Calculated properties

CdI2-type SiS2, substitutional niobium impurity at the silicon site, 11.1% Nb
functional: MS1
net spin moment of the cell: 0.999 μB
largest spin moment on one atom: 0.608 μB

Ca2Ga2O5 [Ima2], Cd substituting for Ga (4-fold site), 12.5% Cd
functional: PBEsol
remark: doubtful
net spin moment of the cell: 0.333 μB
largest spin moment on one atom: 0.081 μB

ZrMnZn4 [F-43m, no. 216], neutral manganese vacancy defect, 24-atom cell
functional: HSE06
remark: doubtful
net spin moment of the cell: 4.316 μB

Ca2Ta2O7 [Fd-3m, no. 227], substitutional silver impurity at the calcium site, 1 in 8
functional: PBEsol
net spin moment of the cell: 1 μB
largest spin moment on one atom: 0.377 μB

Sc2Se2Te [Immm, no. 71], substitutional antimony impurity at the tellurium site, 1 in 9
functional: r2SCAN
net spin moment of the cell: 1 μB
largest spin moment on one atom: 0.440 μB

B6P5As [Cm, no. 8], neutral phosphorus vacancy defect (site 4 of 5), 24-atom cell
functional: HSE06
net spin moment of the cell: 1 μB
largest spin moment on one atom: 0.333 μB

Li3CeSb2 [P-3m1, no. 164], substitutional magnesium impurity at the lithium site (7-fold site), 1 in 27
functional: PBEsol
remark: doubtful: the moment doesn't fit the electron count, so bands are partly filled on this k-mesh
net spin moment of the cell: 8.495 μB
largest spin moment on one atom: 0.901 μB

ordered MgSn0.5Si0.5N2 [P2221, no. 17], neutral silicon vacancy defect, 32-atom cell
functional: PBEsol
remark: doubtful: two programs disagree under PBEsol
net spin moment of the cell: 4 μB

chalcopyrite ZnGeAs2, substitutional tantalum impurity at the germanium site, 1 in 8
functional: AM05+U
net spin moment of the cell: 0.926 μB
largest spin moment on one atom: 0.458 μB

orthorhombic MgSiN2 [Pna21, no. 33], substitutional yttrium impurity at the magnesium site, 1 in 8
functional: LDA
remark: doubtful: the moment doesn't fit the electron count, so bands are partly filled on this k-mesh
net spin moment of the cell: 0.776 μB
largest spin moment on one atom: 0.318 μB

Zr3TiO8 [Fmm2], Bi substituting for Zr (4-fold site), 1 in 6
functional: r2SCAN
net spin moment of the cell: 0.999 μB
largest spin moment on one atom: 0.170 μB

RbK2SbBr6 [R3, no. 146], substitutional selenium impurity at the bromine site (site 2 of 2), 1 in 18
functional: LDA
net spin moment of the cell: 1 μB
largest spin moment on one atom: 0.167 μB